Simulation summary

Calculations on the reaction Ru(chd)(CO)3 → Ru(chd)(CO)2* + CO (Ru(chd)(CO)3 = tricarbonyl(1,3-cyclohexadiene)ruthenium) at a full inhibitor layer of trimethoxy(propyl)silane (bound by Si(nPr)(OMe)3 + H* → SiC5H13O2* + CH4O; 2.8 per nm²) on amorphous SiO2 with 4.1 OH per nm² (1.45 nm² cell, gas at 10 Pa) with transition-state theory on ωB97M-V//r²SCAN+rVV10 (remark: not checked against measurements; from a constrained structure, not a true saddle; one patch of a glass that a learned potential made; the slab has a lower form; with estimated vibrations) yield a log10 of the first-order rate constant for reaction of the adsorbed species, in s⁻¹, at 250 °C of -22.3.
Calculations on the reaction O-[C3H9Si]* + GaMe3 → O-GaMe2* + [C3H9Si]Me (GaMe3 = trimethylgallium) at a full inhibitor layer of (dimethylamino)trimethylsilane (bound by SiMe3(NMe2) + H* → SiC3H9* + C2H7N; 2.7 per nm²) on amorphous Al2O3 with 7.2 OH per nm² (1.11 nm² cell, gas at 10 Pa) with transition-state theory on ωB97M-V//r²SCAN+rVV10 (remark: not checked against measurements; one patch of a glass that a learned potential made; the slab has a lower form; with estimated vibrations) yield a log10 of the first-order rate constant for reaction of the adsorbed species, in s⁻¹, at 250 °C of -6.5.
Calculations on the reaction O-H* + HfCp2Me2 → O-Hf(C5H5)Me2* + CpH (HfCp2Me2 = bis(cyclopentadienyl)dimethylhafnium) at a full inhibitor layer of bis(dimethylamino)dimethylsilane (bound by SiMe2(NMe2)2 + H* → SiC4H12N* + C2H7N; 1.7 per nm²) on amorphous HfO2 with 6.7 OH per nm² (1.19 nm² cell, gas at 10 Pa) with transition-state theory on ωB97M-V//r²SCAN+rVV10 (remark: not checked against measurements; an upper limit; from a constrained structure, not a true saddle; includes a rearrangement of the surface; one patch of a glass that a learned potential made; the true top may be higher; with estimated vibrations) yield a log10 of the first-order rate constant for reaction of the adsorbed species, in s⁻¹, at 250 °C of -12.7.
With transition-state theory on ωB97M-V//r²SCAN+rVV10, we obtain for the reaction [C2H3O2]* + HfCp(NMe2)3 → NMe2* + [C2H3O2]Hf(C5H5)(NMe2)2 (HfCp(NMe2)3 = (cyclopentadienyl)tris(dimethylamido)hafnium) at a full inhibitor layer of acetic acid (bound by AcOH + NH2* → C2H3O2* + NH3; 4.3 per nm²), less one molecule per cell, on amorphous Si3N4 with surface densities of 4.3 NH2 and 4.3 NH per nm² (1.16 nm² periodic slab, gas held at 10 Pa) (remark: not checked against measurements; from a constrained structure, not a true saddle; its edge-sharing tetrahedra may be unusually reactive; one patch of a glass that a learned potential made; the slab has a lower form; with estimated vibrations) a log10 of the first-order rate constant for reaction of the adsorbed species, in s⁻¹, at 250 °C of -4.8.
With transition-state theory on optB88-vdW//r²SCAN+rVV10, we obtain for the reaction Ru(C6H6)(chd) → Ru(chd)* + C6H6* (Ru(C6H6)(chd) = (benzene)(1,3-cyclohexadiene)ruthenium) at a full inhibitor layer of bis(dimethylamino)dimethylsilane (bound by SiMe2(NMe2)2 → SiC6H17N2* + ½ H2; 1.9 per nm²) on bare Ru(0001) (1.57 nm² cell, gas at 10 Pa) (remark: not checked against measurements; a higher saddle may lie on the way; an unconfirmed saddle; the inhibitors move aside, over an unknown barrier; with estimated vibrations) a log10 of the first-order rate constant for reaction of the adsorbed species, in s⁻¹, at 250 °C of 0.6.